Computed values

Calculations on Y5Hf3N8 (R-3m, #166) with r2SCAN yield a shear modulus of 155 GPa and an elastic modulus (E) of 374 GPa. With r2SCAN, we obtain for the (20-21) surface of CaMn2As2 (P-3m1) a surface formation energy of 0.89 J/m^2. With r²SCAN with spin-orbit coupling, we obtain for Cs4TlPb2BiF12 (R-3, #148) a Rashba contribution to the spin texture at the conduction band edge (r2SCAN) of 0.00 % and a valley splitting at the valence band maximum (r2SCAN) of 0.000 meV. With r2SCAN, we obtain for LiRh3O6 (Pnnm) a mass density of 6.96 g cm⁻³, an E_compound − E_competing phases of 64 meV/atom, a cohesion energy of 4.58 eV atom⁻¹ and a total density of states (TDOS) at EF of 0.29 per eV per atom. With r2SCAN, we obtain for Pt6SnTe (I4mm) a mass density of 16.80 g cm⁻³, a cohesion energy of 5.14 eV atom⁻¹ and a total density of states (TDOS) at EF of 0.544 per eV per atom. With r2SCAN, we obtain for ZrSn2 (Fddd) a mass density of 7.97 g cm⁻³, an E_compound − E_competing phases of -42 meV/atom and a total density of states (TDOS) at EF of 0.34 per eV per atom. With RPBE, we obtain for a BaRu2Ga5(001) slab (C2/m, #12) (slab: large) a DFT-RPBE adsorption energy E_ads of C of 2.92 eV, a DFT-RPBE adsorption energy E_ads of O of 0.19 eV and a RPBE adsorption energy of C relative to that of O of 2.73 eV. Calculations on T′-phase La2CuO4 (ion: O, by: vacancy, directions: 3) with r²SCAN+U (on a learned potential's structures, which DFT didn't relax again where its forces were small, with any size correction from that potential's own relaxations) yield an Em (O vacancy, 3D) of 1.80 eV.